Simulation summary

perovskite-type SrHfO3 with 1 Hf atom and 2 O atoms removed from a cell of 8 formula units, minimum-energy configuration among those sampled, fully optimized, P1 symmetry, a ≤ b ≤ c in pseudocubic notation / r2SCAN+rVV10 (remark: not checked against measurements) / a 4.047 angstrom / unit-cell dimension b 4.052 angstrom / c 4.120 angstrom / unit-cell volume per formula unit (V/Z) 67.54 Å3 / ⟨B–X–B⟩ angle (B = octahedral cation, X = bridging anion) 157.9 ° / max. cell-angle deviation from 90° 1.2 °